1. wurtzite ZnO doped with Al (12.5% of cation sites), charge-compensated by cation vacancies (6.25% of cation sites), stress-free, one quasi-random Zn39Al6O48 cell: PBEsol (remark: not checked against measurements) longitudinal sound speed along c at open circuit 6.18 km/s
2. wurtzite GaN alloyed with Zn and Zr at 12.5% and 12.5% of the cation sites, respectively, stress-free, one quasi-random Ga36Zn6Zr6N48 cell: HSE06 (remark: not checked against measurements) longitudinal sound speed along c at open circuit 7.11 km/s
3. magnesium-doped wurtzite ZnO (50% of cation sites), (0001) film at +1% biaxial strain, one quasi-random Zn24Mg24O48 cell: LDA (remark: not checked against measurements) longitudinal sound speed along c at open circuit 6.80 km/s
4. yttrium-doped wurtzite Al0.75Sc0.25N (8.33% of cation sites), (0001) film at +2% biaxial strain, one quasi-random Al32Sc12Y4N48 cell: r2SCAN+rVV10 (remark: not checked against measurements) longitudinal sound speed along c at open circuit 8.47 km/s
5. ytterbium-doped wurtzite GaN (8.33% of cation sites), stress-free, one quasi-random Ga44Yb4N48 cell: LDA (remark: not checked against measurements) longitudinal sound speed along c at open circuit 7.26 km/s
6. wurtzite ZnO with Li on 16.7% of the cation sites and Al on 16.7% of the cation sites, stress-free, one quasi-random Zn32Li8Al8O48 cell: HSE06 (remark: not checked against measurements) longitudinal sound speed along c at open circuit 6.29 km/s
7. neodymium-doped wurtzite AlN (25% of cation sites), stress-free, one quasi-random Al36Nd12N48 cell: r²SCAN longitudinal sound speed along c at open circuit 7.85 km/s
8. wurtzite AlN with B on 8.33% of the cation sites, (0001) film at +3% biaxial strain, one quasi-random Al44B4N48 cell: r²SCAN (remark: not checked against measurements) longitudinal sound speed along c at open circuit 10.62 km/s
9. wurtzite Al0.67Sc0.33N alloyed with Mg and Ti at 2.08% and 2.08% of the cation sites, respectively, stress-free, one quasi-random Al30Sc16TiMgN48 cell: r²SCAN longitudinal sound speed along c at open circuit 8.69 km/s
10. boron-doped wurtzite Al0.67Sc0.33N (16.7% of cation sites), stress-free, one quasi-random Al24Sc16B8N48 cell: r²SCAN longitudinal sound speed along c at open circuit 8.53 km/s
11. boron-doped wurtzite Al0.75Sc0.25N (8.33% of cation sites), (0001) film at -2% biaxial strain, one quasi-random Al32Sc12B4N48 cell: LDA (remark: not checked against measurements) longitudinal sound speed along c at open circuit 9.47 km/s
12. scandium-doped wurtzite GaN (25% of cation sites), (0001) film at +3% biaxial strain, one quasi-random Ga36Sc12N48 cell: PBEsol (remark: not checked against measurements) longitudinal sound speed along c at open circuit 6.77 km/s
13. wurtzite AlN alloyed with B and Lu at 16.7% and 16.7% of the cation sites, respectively, stress-free, one quasi-random Al32B8Lu8N48 cell: HSE06 longitudinal sound speed along c at open circuit 7.79 km/s
14. indium-doped wurtzite GaN (41.7% of cation sites), stress-free, one quasi-random Ga28In20N48 cell: PBEsol (remark: not checked against measurements) longitudinal sound speed along c at open circuit 6.84 km/s
15. wurtzite ZnO doped with La (4.17% of cation sites), charge-compensated by cation vacancies (2.08% of cation sites), stress-free, one quasi-random Zn45La2O48 cell: LDA (remark: not checked against measurements) longitudinal sound speed along c at open circuit 6.14 km/s
16. wurtzite AlN alloyed with Ca and V at 16.7% and 8.33% of the cation sites, respectively, stress-free, one quasi-random Al36Ca8V4N48 cell: LDA longitudinal sound speed along c at open circuit 9.05 km/s
17. boron-doped wurtzite Al0.67Sc0.33N (8.33% of cation sites), (0001) film at 0% biaxial strain, one quasi-random Al28Sc16B4N48 cell: LDA (remark: not checked against measurements) longitudinal sound speed along c at open circuit 7.94 km/s
18. wurtzite AlN alloyed with Ca and V at 33.3% and 16.7% of the cation sites, respectively, stress-free, one quasi-random Al24Ca16V8N48 cell: LDA longitudinal sound speed along c at open circuit 7.62 km/s
19. gallium-doped wurtzite AlN (33.3% of cation sites), stress-free, one quasi-random Al32Ga16N48 cell: r2SCAN+rVV10 longitudinal sound speed along c at open circuit 9.86 km/s
20. wurtzite AlN alloyed with Be and Si at 4.17% and 4.17% of the cation sites, respectively, stress-free, one quasi-random Al44Be2Si2N48 cell: r²SCAN longitudinal sound speed along c at open circuit 11.21 km/s
21. cadmium-doped wurtzite ZnO (50% of cation sites), stress-free, one quasi-random Zn24Cd24O48 cell: HSE06 (remark: not checked against measurements) longitudinal sound speed along c at open circuit 5.31 km/s
22. wurtzite-structure AlN alloyed with Y at 8.33% cation-site occupancy, Y atoms filling entire columns along c, stress-free, Al44Y4N48 cell: r²SCAN longitudinal sound speed along c at open circuit 10.41 km/s
23. indium-doped wurtzite GaN (8.33% of cation sites), (0001) film at -2% biaxial strain, one quasi-random Ga44In4N48 cell: PBEsol (remark: not checked against measurements) longitudinal sound speed along c at open circuit 7.96 km/s
24. wurtzite GaN with Mg on 8.33% of the cation sites and Hf on 8.33% of the cation sites, (0001) film at +2% biaxial strain, one quasi-random Ga40Mg4Hf4N48 cell: PBEsol (remark: not checked against measurements) longitudinal sound speed along c at open circuit 6.88 km/s